DFT results

formula & symmetry & system & theory & result \\
\hline
Rh$_{4}$GeSb$_{3}$ & Pm & - & r2SCAN+rVV10 & magnetic moment 0.00 μB per atom \\
CuZn2AlSe4 & I-4 & - & r²SCAN & atomic volume 22.1 Å^3/atom \\
NbBrCl$_{4}$ & P-1 & (10-2) surface & r2SCAN+rVV10 & surface energy 0.14 J/m^2 \\
Nd2HgO4 & C2/m & - & r²SCAN & incompressibility 109 GPa \\